{"compound": "W(110) (clean surface)", "system": "MoCl5 adsorbed on a full inhibitor layer of butanethiol (bound by BuSH → C4H9* + S* + ½ H2; 2.7 per nm²), 1.48 nm² periodic slab model", "method": "r2SCAN+rVV10", "remark": "the inhibitors move aside, over an unknown barrier", "shortest distance from the molecule's Cl to the surface's W [Å]": 2.45, "shortest distance from the molecule's Mo to the surface's W [Å]": 2.65, "height of the precursor's Mo relative to the undisturbed layer's topmost non-H atom [Å]": -2.3, "Bader charge of the adsorbate [e]": -1.80}